DFT (r2SCAN) run on cubic VRhSb (space group F-43m) finished: density = 8.20 g/cm³, energy above competing phases = 3 meV/atom, cohesive energy = 4.66 eV/atom, states at Fermi level = 0.59 per eV per atom
DFT (r2SCAN) run on monoclinic Li2CrMoS4 (space group P2/m) finished: density = 3.61 g/cm³, cohesive energy = 4.14 eV/atom
r²SCAN+rVV10 run on monoclinic niobium ditelluride finished: density = 7.23 g/cm³, energy above competing phases = -53 meV/atom, cohesive energy = 4.47 eV/atom, states at Fermi level = 0.36 per eV per atom; vs experiment: density 7.6 g/cm³
r²SCAN+D4 run on monoclinic C2NS2Cl3 (space group P2_1/m) finished: density = 2.02 g/cm³, energy above competing phases = 189 meV/atom
DFT (r2SCAN) run on monoclinic Er3Ni2Al2Si2 (space group Pm) finished: density = 7.60 g/cm³, energy above competing phases = 160 meV/atom, states at Fermi level = 0.22 per eV per atom
r²SCAN+U run on monoclinic KFe2O3 (space group Cm) finished: density = 4.61 g/cm³
DFT (r2SCAN) run on hexagonal Zr3B2 (space group P6_3/mmc) finished: density = 6.28 g/cm³, energy above competing phases = 34 meV/atom, cohesive energy = 6.49 eV/atom, states at Fermi level = 0.48 per eV per atom
DFT (r2SCAN) run on YTa2N2 (space group P-3m1) finished: density = 11.75 g/cm³, cohesive energy = 7.15 eV/atom, states at Fermi level = 0.563 per eV per atom